Simulation summary

[r2SCAN] Al12 Fe4 Mg5 Si6 Y5 (P4/mmm): mean Bader charge (Y) = 1.44 e, mean Bader charge (Mg) = 1.52 e, mean Bader charge (Fe) = -1.83 e, mean Bader charge (Al) = 0.00 e, mean Bader charge (Si) = -1.25 e
[r²SCAN+U] Ba3 Co1 O9 Pu2 (P-3m1): mean electron mass = 31.00 m_e
[r2SCAN] Au1 Ba1 Pt2 (R-3m): nearest neighbours (Pt–Au) = 2.70 Å, nearest neighbours (Ba–Pt) = 2.95 Å
[r2SCAN] Y2NiIr (Fm-3m): volume = 19.6 Å³/atom